We ran DD-r²SCAN on Rh at the Ti position (RhTi) in antiferrodistortive SrTiO3 (net spin moment: 1 μB for charge 0, 0 μB for charge -1) (remark: depends on the cell's size; may include a distortion of the host itself; such values missed their lab check) and found that its vertical PL energy, conduction band electron captured by the defect at q = 0 is 1.41 eV, its vertical excitation energy from the defect level to the CBM, initial charge state -1 is 3.09 eV, its classical (Franck-Condon) emission energy for radiative hole capture at charge -1 is 0.66 eV and its optical ionization energy (vertical) for hole detrapping from charge 0 is 2.34 eV.

When the reaction O-H* + SnI4 → O-SnI3* + HI (first ligand exchange) on α-cristobalite SiO2(101) with 4.9 single silanols per nm² (1.63 nm² cell) is calculated with r²SCAN+rVV10, the ZPVE correction to ΔE‡ referenced to the adsorbed reactants is -0.08 eV, the ΔZPE (separated reactants → transition state) is -0.08 eV, the zero-point energy correction to the adsorption energy before reaction is 0.01 eV and the vibrational zero-point energy of the separated products relative to the separated reactants is -0.15 eV.